First-principles data

crystal	space group	case	theory	calculated smallest direct gap [eV]	experimental value
PbSi2C3	Imm2	+1.6% [010] uniaxial strain	PBE0@PBE	2.001	-
Ti4LaCa2LiO12	I4/mmm	pressurized to 16 GPa	HSE06	3.596	-
ferroelectric TaLiO3	R3c	under biaxial strain of +2.4% in the (11-20) plane	r²SCAN	4.143	unstrained TaLiO3 (R3c): smallest direct gap 4.9 eV (298 K)
ordered Hf0.5Ti0.5O2	I-4m2	under biaxial strain of +0.75% in the (001) plane	GLLB-SC	4.483	-
Sn2CaBaO6	P4/mmm	with the lattice vectors of BaPbSn2O6	HSE06@PBE	3.420	-
AlIn7P6As2	Pm	-	HSE06@PBE	1.499	-
Al2NP	P3m1	on the lattice of Ga2NP	HSE06	0.471	-
ferroelectric NbLiO3	-	+0.8% [0001] uniaxial strain	HSE06@PBE	5.469	unstrained NbLiO3 (R3c): smallest direct gap 4.3 eV (single crystal, 298 K, direct transition)